| crystal | case | method | remark | result |
|---|---|---|---|---|
| gas-phase reaction SiH3(NSi2H6) → SiH2 + disilazane | NSi2H6: disilylamido | r²SCAN-D4//PBE0-D3(BJ) | not checked against measurements; the saddle lies below the separated products | enthalpy of activation at 298 K (one step) 277.8 kJ mol⁻¹ |
| the gas-phase reaction P(OiPr)3 + H2O → P(OH)(OiPr)2 + iPrOH | - | ωB97M-V//PBE0-D3(BJ) | not checked against measurements; the barrier from the reactants' complex may be much higher | ΔH^‡ at 298 K for one step, referenced to isolated reactants 160.4 kJ mol⁻¹; ΔG^‡ at 298 K, 1 bar for one step, referenced to isolated reactants 210 kJ mol⁻¹; ΔG^‡ at 500 K, 1 bar for one step, referenced to isolated reactants 244 kJ mol⁻¹; ΔG^‡ at 700 K, 1 bar for one step, referenced to isolated reactants 277 kJ mol⁻¹ |
| gas-phase reaction MoO2Br2 + SiH4 → MoO2HBr + SiH3Br | - | CCSD(T)//PBE0-D3(BJ) | not checked against measurements | ΔH^‡ at 298 K for one step, referenced to isolated reactants 108.3 kJ mol⁻¹ |
| gas-phase reaction Mo(NtBu)2(StBu)2 + H2 → Mo(NtBu)2H(StBu) + tBuSH | - | ωB97M(2)//PBE0-D3(BJ) | not checked against measurements | ΔH^‡ at 298 K for one step, referenced to isolated reactants 132.6 kJ mol⁻¹ |
| gas-phase reaction CH3CH2OH + Si(NH2)(OSiH3)3 → NH3 + Si(OSiH3)3(OCH2CH3) | second reactant: a molecular model of an amino group on oxide; surface modeled: silicon oxynitride | r²SCAN-D4//ωB97X-D3(BJ) | not checked against measurements | ΔH‡(298 K) relative to separated reactants on the singlet surface 46.0 kJ mol⁻¹ |
| gas-phase reaction InH2(iPr) → InH + C3H8 | - | CCSD(T)//ωB97M-V | not checked against measurements; a structure keeps a stray imaginary mode; a lower saddle may have been missed | enthalpy of activation at 298 K (one step) 212.3 kJ mol⁻¹ |
| gas-phase reaction AlH2Ph → AlH + C6H6 | - | CCSD(T)//PBE0-D3(BJ) | not checked against measurements | enthalpy of activation at 298 K (one step) 295.9 kJ mol⁻¹ |
| gas-phase reaction Pb(OEt)2 → PbH(OEt) + MeCHO | - | ωB97M(2)//PBE0-D3(BJ) | not checked against measurements; the saddle lies below the separated products | enthalpy of activation at 298 K (one step) 111.8 kJ mol⁻¹ |
| gas-phase reaction Se(NMe2)2 + H2O → Se(NMe2)(OH) + HNMe2 | - | ωB97M(2)//ωB97M-V | not checked against measurements; the barrier from the reactants' complex may be much higher | ΔH^‡ at 298 K for one step, referenced to isolated reactants 145.4 kJ mol⁻¹ |
| gas-phase reaction Si(CH3)3(OCH3) + SiF(OH)(OSiH3)2 → Si(CH3)3(OSiF(OSiH3)2) + CH3OH | second reactant: a molecular model of a silanol beside a fluoride; surface modeled: silica | PW6B95-D3(BJ)//ωB97X-D3(BJ) | not checked against measurements | ΔH‡(298 K) relative to separated reactants on the singlet surface 84.6 kJ mol⁻¹ |
| gas-phase reaction BH3 + NH3 → BH2(NH2) + H2 | - | ωB97M-V//PBE0-D3(BJ) | not checked against measurements; the barrier from the reactants' complex may be much higher | ΔH^‡ at 298 K for one step, referenced to isolated reactants 28.6 kJ mol⁻¹; ΔG^‡ at 298 K, 1 bar for one step, referenced to isolated reactants 69 kJ mol⁻¹; ΔG^‡ at 500 K, 1 bar for one step, referenced to isolated reactants 97 kJ mol⁻¹; ΔG^‡ at 700 K, 1 bar for one step, referenced to isolated reactants 125 kJ mol⁻¹ |
| gas-phase reaction SiMe3(NMe2) + H2O → SiMe3(OH) + HNMe2 | - | ωB97M-V//PBE0-D3(BJ) in PySCF | not checked against measurements; the barrier from the reactants' complex may be much higher | ΔH^‡ at 298 K for one step, referenced to isolated reactants 79.3 kJ mol⁻¹ |
| the gas-phase reaction HfCp(NMe2)3 + NH3 → HfCp(NH2)(NMe2)2 + HNMe2 | - | CCSD(T)//PBE0-D3(BJ) | not checked against measurements; the barrier from the reactants' complex may be much higher | ΔH^‡ at 298 K for one step, referenced to isolated reactants 30.0 kJ mol⁻¹ |
| the gas-phase reaction CH3NHCN → CH2NCN + H2 | - | RPBE//PBE0-D3(BJ) | the same calculation in ωB97M-V missed its lab check on main-group barriers | activation enthalpy at 298 K (one step) 356.4 kJ mol⁻¹ |
| exchange reaction ReF₆(g) + Al(CH₃)₃(g) → Re(CH₃)F₅(g) + Al(CH₃)₂F(g) | - | PW6B95-D3(BJ)//ωB97X-D3(BJ) | not checked against measurements; strong spin-orbit coupling is left out | ΔH‡(298 K) relative to separated reactants on the doublet surface 9.9 kJ mol⁻¹ |
| gas-phase reaction GeH3(iBu) → GeH2 + isobutane | - | ωB97M(2)//PBE0-D3(BJ) | the same calculation in ωB97M-V missed its lab check | enthalpy of activation at 298 K (one step) 251.1 kJ mol⁻¹ |
| gas-phase reaction Ti(vinyl)Cl3 → TiHCl3 + C2H2 | - | ωB97M(2)//ωB97M-V | not checked against measurements; the saddle lies below the separated products | enthalpy of activation at 298 K (one step) 177.0 kJ mol⁻¹ |
| the gas-phase reaction MoO2Br2 + HOSiH2OSiH2OH → MoO(OSiH2OSiH2OH)(OH)Br2 | second reactant: a molecular model of a pair of neighbouring silanols; surface modeled: silica | PW6B95-D3(BJ)//ωB97X-D3(BJ) | not checked against measurements; a proton relay through the neighboring OH wasn't searched, and can be far lower; another of the model's groups binds in the highest saddle, which may lie too low | ΔH‡(298 K) relative to separated reactants on the singlet surface 27.0 kJ mol⁻¹ |
| gas-phase reaction Al(CH3CH(CH2)CH3)2Br → AlH(CH3CH(CH2)CH3)Br + CH3C(CH2)CH3 | - | r²SCAN+rVV10//PBE0-D3(BJ) | the same calculation in ωB97M-V missed its lab check on main-group barriers; the saddle lies below the separated products | activation enthalpy at 298 K (one step) 89.8 kJ mol⁻¹ |
| the gas-phase oxidative addition CoCp(CO) + HI → CoHCpI(CO) | - | PW6B95-D3(BJ)//ωB97X-D3(BJ) | the same calculation in ωB97M-V missed its lab check on activation energies | H(TS) − H(separated reactants) at 298 K on the triplet (S = 1) surface -10.4 kJ mol⁻¹ |
| gas-phase reaction Cu(iPr-amd) → Cu(CH3) + CH3CH(CH3)NC(CH3)NCHCH3 | iPr-amd: N,N'-diisopropylacetamidinate | ωB97M-V//PBE0-D3(BJ) | this method missed its lab check on main-group barriers; the saddle lies below the separated products | activation enthalpy at 298 K (one step) 102.5 kJ mol⁻¹ |
| the gas-phase reaction Al(CH3CH(CH2)CH3)2(acac) → Al(CH3CH(CH2)CH3)(acac)(CH3) + CH3CHCH2 | acac: acetylacetonate | PBE0-D3(BJ) | the same calculation in ωB97M-V missed its lab check on main-group barriers | activation enthalpy at 298 K (one step) 238.5 kJ mol⁻¹; ΔS‡ at 298 K and 1 bar for one step 4 J/(mol K) |
| the gas-phase reaction Al(CH2CHCH2)(CH3)2 → AlH(CH3)2 + CH2CCH2 | - | PBE0-D3(BJ) | the same calculation in ωB97M-V missed its lab check on main-group barriers; the saddle lies below the separated products; a bond opens before this saddle, over an unknown barrier | activation enthalpy at 298 K (one step) 181.7 kJ mol⁻¹; ΔS‡ at 298 K and 1 bar for one step -8 J/(mol K) |
| gas-phase reaction BiH2(nPr) → BiH + C3H8 | - | CCSD(T)//PBE0-D3(BJ) | not checked against measurements; the products need a change of spin | enthalpy of activation at 298 K (one step) 146.0 kJ mol⁻¹ |
| the gas-phase abstraction SiH2Cl2 + SiCl3 → SiH2Cl + SiCl4 | - | PBE0-D3(BJ)//ωB97X-D3(BJ) | the same calculation in ωB97M-V missed its lab check on activation energies | ΔH‡(298 K) relative to separated reactants on the doublet surface 58.6 kJ mol⁻¹ |
| gas-phase reaction HfCpCl3 + SiCl(OSiH3)3 → HfCl4 + Si(OSiH3)3(cyclo[CHCHCHCHCH]) | second reactant: a molecular model of a chloride; surface modeled: silica | PBE0-D3(BJ)//ωB97X-D3(BJ) | not checked against measurements | ΔH‡(298 K) relative to separated reactants on the singlet surface 190.3 kJ mol⁻¹ |
| gas-phase reaction SiH3(NEtMe) → SiH4 + MeN=CHMe | - | ωB97M-V//PBE0-D3(BJ) | not checked against measurements | enthalpy of activation at 298 K (one step) 300.1 kJ mol⁻¹; activation Gibbs energy ΔG‡ at 298 K and 1 bar for a single step 301 kJ mol⁻¹; activation Gibbs energy ΔG‡ at 500 K and 1 bar for a single step 301 kJ mol⁻¹; activation Gibbs energy ΔG‡ at 700 K and 1 bar for a single step 301 kJ mol⁻¹ |
| gas-phase reaction SnCl3(NHiPr) → SnCl3(NH2) + propene | - | r²SCAN-D4//PBE0-D3(BJ) | not checked against measurements | enthalpy of activation at 298 K (one step) 240.7 kJ mol⁻¹ |
| the gas-phase reaction NbMe5 + H2O → NbMe4(OH) + CH4 | - | ωB97M-V//PBE0-D3(BJ) | not checked against measurements; the barrier from the reactants' complex may be much higher | ΔH^‡ at 298 K for one step, referenced to isolated reactants 14.2 kJ mol⁻¹; ΔG^‡ at 298 K, 1 bar for one step, referenced to isolated reactants 64 kJ mol⁻¹; ΔG^‡ at 500 K, 1 bar for one step, referenced to isolated reactants 96 kJ mol⁻¹; ΔG^‡ at 700 K, 1 bar for one step, referenced to isolated reactants 128 kJ mol⁻¹ |
| gas-phase reaction Al(CH2CHCH2)I2 → Al(CH2CHCH)I + HI | - | RPBE//PBE0-D3(BJ) | the same calculation in ωB97M-V missed its lab check on main-group barriers | activation enthalpy at 298 K (one step) 199.4 kJ mol⁻¹ |
| gas-phase reaction Mo(OEt)4 → Mo(OH)(OEt)3 + C2H4 | - | PBE0-D3(BJ) | not checked against measurements | enthalpy of activation at 298 K (one step) 251.1 kJ mol⁻¹; Δ‡S (one step, 298 K, 1 bar) 12 J/(mol K) |
| protonolysis reaction MoF₆(g) + H₂O₂(g) → Mo(OOH)F₅(g) + HF(g) | - | CCSD(T)//ωB97X-D3(BJ) | the same calculation in ωB97M-V missed its lab check on activation energies; its basis overbinds saddles with such heavy atoms, so the barrier is probably too low | ΔH‡(298 K) relative to separated reactants on the singlet surface 50.7 kJ mol⁻¹ |